DFT results

Calculations on tetragonal FePt2Cu (space group I4/mmm) with DFT-r2SCAN yield a calculated band gap of 0.00 eV.
With DFT-PBE, we obtain for triclinic SrHo5IO12 (space group P1) (remark: 4f levels left out) a calculated band gap of 1.76 eV.
Calculations on orthorhombic CdZnS2 (space group Pmc21) with DFT-HSE06 yield a calculated smallest direct band-gap energy Eg,dir of 2.66 eV.
Calculations on hexagonal CaPdSn (space group P-62m) with DFT-PBE yield a theoretical density of 6.41 g/cm^3, an energy above the convex hull of competing phases of 29 meV/atom, a cohesive energy per atom of 3.70 eV atom⁻¹ and a density of states at the Fermi level of 0.50 per eV per atom.